Simulation summary

Si_Hf defect near the orthorhombic Hf₀.₅Zr₀.₅O₂(100)/amorphous SiO₂ interface, 6.3 Å into the orthorhombic Hf0.5Zr0.5O2 from interface 1, at a site bonded to 7 O by HISS (remark: one site in one model; a metastable level in HSE06; involves a charge at which the stack's own anions bond to each other; the same calculation in HSE06 missed its lab check) => transition level above valence band of orthorhombic Hf0.5Zr0.5O2 (+2/+1) 1.88 eV